## (010) Y₂ScZr₃N₆ surface (C2/m, #12), 9.8 Å thick layer
HSE06 results
remark: doubtful: it includes the strain energy of another functional's geometry
E_surf: 2.55 J/m²

## (010) ordered TlCl₀.₆Br₀.₄ surface (C2/m, #12), 6.6 Å thick layer
LDA results
remark: doubtful: it includes the strain energy of another functional's geometry
E_surf: 0.29 J/m²

## B8 BaO, bromine atom occupying an oxygen lattice site (Br(O)), 2.78% Br substitution
r2SCAN results
length of lattice vector a: 3.810 Å
unit-cell parameter c: 6.669 Å
avg. dopant–NN distance (6 neighbors): 3.061 Å
volume change per atom: 2.047 %

## Sc₂Pt₉Bi (P4/mmm, #123), palladium atom occupying a platinum lattice site (Pd(Pt)) (site 3 of 4), 1 out of 18
PBEsol results
length of lattice vector a: 3.987 Å
unit-cell parameter c: 12.11 Å
avg. dopant–NN distance (12 neighbors): 2.799 Å
volume change per atom: -0.050 %